cobalt(II) pyrovanadate in #14
functional: r²SCAN+U
bulk over shear modulus: 2.15
longitudinal sound speed: 6.43 km/s
transverse sound speed: 3.45 km/s
mean sound speed: 3.85 km/s
Debye temperature: 505 K
minimum lattice thermal conductivity: 1.4 W/(m K)